| Crystal | System | Theory | Remark | Harmonic frequency ω [cm-1] | Fundamental frequency in the Morse oscillator model [cm-1] | ν̃_harm with H replaced by ²H [cm-1] |
|---|---|---|---|---|---|---|
| α-cristobalite SiO2(101) with a single-silanol density of 4.9 nm⁻² | band of the O-H stretch of OH bonded to Si (one mode per cell) at the reacting site before the step O-SiMe3* + ZrCp(NMe2)3 → O-Zr(C5H5)(NMe2)2* + SiMe3(NMe2) (earlier: SiMe3(NMe2) binds at O-H and loses NMe2 as HNMe2), computational cell 1.6 nm² in area | r2SCAN+rVV10 | such values missed their lab check in r2SCAN+rVV10 | 3783 | 3595 | 2755 |